First-principles data

the gas-phase dissociative electron attachment e⁻ + LaCl2(OMe) → LaCl(OMe) + Cl⁻ / r2SCAN-D4//ωB97X-D3(BJ) (remark: not checked against measurements) / thermochemical threshold energy at 0 K 1.70 eV
gas-phase ion-pair formation e⁻ + Hf(vinyl)4 → Hf(vinyl)3⁺ + C2H3⁻ + e⁻ / ωB97M-V//ωB97X-D3(BJ) (remark: not checked against measurements) / thermochemical threshold energy at 0 K 8.64 eV